Computed values

1. NaAg2SbS4 in I-42m: PET-OMAD-S (machine-learned potential) E_form -0.33 eV atom⁻¹